When Mg on Tm's site in TmAcWO6 (P312) is calculated with r2SCAN with HSE06 band edges, the unpaired electrons outside 4f shells (charge +2) is 1, the unpaired electrons outside 4f shells (charge +1) is 0.00, the unpaired electrons outside 4f shells (charge 0) is 1 and the unpaired electrons outside 4f shells (charge -1) is 0.00.
When Zr_Pr in Pr2(HPO3)3·H2O (P2_1/c, No. 14) (4e site (0.09, 0.21, 0.46)) is calculated with r2SCAN with HSE06 band edges, the unpaired electrons outside 4f shells (charge +1) is 0.00, the unpaired electrons outside 4f shells (charge 0) is 1 and the unpaired electrons outside 4f shells (charge -1) is 2.
We ran r2SCAN with HSE06 band edges on Er_Ti in baddeleyite TiO2 and found that its unpaired electrons outside 4f shells (charge +1) is 0.00, its unpaired electrons outside 4f shells (charge 0) is 1 and its unpaired electrons outside 4f shells (charge -1) is 0.00.
We ran r2SCAN with HSE06 band edges on Li_Nd in LiTlNd2Mo4O16 (C2/c, No. 15) (remark: further charges may be stable) and found that its unpaired electrons outside 4f shells (charge -1) is 1 and its unpaired electrons outside 4f shells (charge -2) is 0.00.